When an As dangling bond (back-bonded to two Ga and one In) near the Al<sub>2</sub>O<sub>3</sub>/In<sub>0.5</sub>Ga<sub>0.5</sub>As(110) interface (1.0 Å into the In0.5Ga0.5As from interface 1, the upper (110) face of In0.5Ga0.5As against Al2O3, total charge 0, reaction: among the atoms of As• + HCl, a step that breaks As-Ga, Al-O, Al-O, Al-O, Al-Cl and O-H and forms As-Cl, Ga-O, Al-O, Al-H, O-Al, Al-O and Al-H) is calculated with r²SCAN (remark: one path at one site in one model; may include a change elsewhere in the stack; the reactants have a lower arrangement; not checked against measurements), the E<sub>IS</sub> − E(DB⁰) − E(HCl, gas) is 0.22 eV.
When a Ge dangling bond (backed by two Ge and one Si) near the interface of SiO2 on relaxed Si0.25Ge0.75(001) (0.5 Å into the Si0.25Ge0.75 from interface 2, total charge 0, reaction: Ge• + HCl → Ge-Cl + H) is calculated with r²SCAN+rVV10 (remark: one path at one site in one model; not checked against measurements), the E<sub>IS</sub> − E(DB⁰) − E(HCl, gas) is -0.36 eV, the relative energy of the final state (zero: separated neutral dangling bond and HCl gas molecule) is 0.79 eV and the total-energy change from separated reactants to separated products is 0.92 eV.
We ran HISS on Si dangling bond back-bonded to two Si and one O near the Al<sub>2</sub>O<sub>3</sub>/Si(001) interface (0.6 Å into the Si from interface 2, the lower (001) face of Si against Al2O3, total charge 0, reaction: Si• + HCl → Si-Cl + H) (remark: one path at one site in one model; the released atom ends up bonded, not free; an end point may not be fully relaxed; not checked against measurements) and found that its E<sub>IS</sub> − E(DB⁰) − E(HCl, gas) is 0.94 eV and its relative energy of the final state (zero: separated neutral dangling bond and HCl gas molecule) is -0.39 eV.
When Si dangling bond back-bonded to two Si and one O near the HfSiO<sub>4</sub>/Si(001) interface (0.6 Å into the Si from interface 2, the lower (001) face of Si against HfSiO4, total charge 0, reaction: Si• + HCl → Si-Cl + H) is calculated with HSE (remark: one path at one site in one model; the released atom ends up bonded, not free; an end point may not be fully relaxed; not checked against measurements), the E<sub>IS</sub> − E(DB⁰) − E(HCl, gas) is 0.82 eV.